When amorphous Sb19Si12Se41Te28 is calculated with r²SCAN+rVV10 (remark: a learned potential made the glass; this method failed its lab check; its conductivities tend to be low), the Allen-Feldman thermal conductivity at 600 K is 0.132 W/m·K.